First-principles data

According to DFT-HSE06, V_Si near the interface of HfO₂ over SiO₂ on Si(110) (4-fold Si-coordinated site in Si, 4.4 Å away from interface 1, where the upper Si(110) face meets SiO₂) (remark: one site in one model; a nearby site is lower; a lower state of another sort isn't counted; this method missed its lab check) has a -1/-2 trap level above the silicon valence band edge of 0.91 eV, an E_CBM(Si) − ε(-1/-2) of 0.22 eV, a (-1/-2) charge transition level above the a-SiO₂ VBM of 4.46 eV, a trap depth below the conduction band of amorphous SiO₂, -1/-2 transition of 3.01 eV, a (-1/-2) charge transition level above the a-HfO₂ VBM of 3.78 eV and a trap depth below the conduction band of amorphous HfO₂, -1/-2 transition of 1.78 eV.
At the DFT-HSE06 level, interstitial H near the interface of SiO2 on Si(111) (0.1 Å into the amorphous SiO2 from interface 1, bonded to 2 Si at charge +1, bonded to 1 Si at charge -1) (remark: one site in one model; a metastable level; this method missed its lab check) shows a +1/0 trap level above the silicon valence band edge of 0.71 eV, an E_CBM(Si) − ε(+1/0) of 0.42 eV, a (+1/0) charge transition level above the a-SiO₂ VBM of 4.21 eV and a trap depth below the conduction band of amorphous SiO₂, +1/0 transition of 3.26 eV.